Calculated properties

Crystal	Symmetry	Functional	Result
Sc$_{2}$Mn$_{2}$N$_{3}$Cl$_{3}$	P$\bar{6}$m2	PET-OMat-S (machine-learned potential)	G$_{Hill}$ 21.73 GPa; VRH Young's modulus 57.18 GPa; elastic stiffness c11 142.4 GPa; elastic stiffness c12 85.49 GPa; elastic stiffness c13 18.55 GPa; elastic stiffness c33 45.22 GPa
GaAlSb2	R3m	PBE	G$_{Hill}$ 28.76 GPa; VRH Young's modulus 71.57 GPa; elastic stiffness c11 89.66 GPa; elastic stiffness c12 27.71 GPa; elastic stiffness c13 22.54 GPa
ordered SnS$_{0.5}$Se$_{0.5}$	Pmc2$_{1}$	LDA	G$_{Hill}$ 24.75 GPa; VRH Young's modulus 61.81 GPa; Voigt-Reuss-Hill Poisson ratio ν$_{VRH}$ 0.248
AgBiO2	R-3m	PBEsol	G$_{Hill}$ 17.42 GPa; VRH Young's modulus 49.33 GPa; elastic stiffness c11 122.1 GPa; elastic stiffness c12 62.33 GPa; elastic stiffness c13 90.05 GPa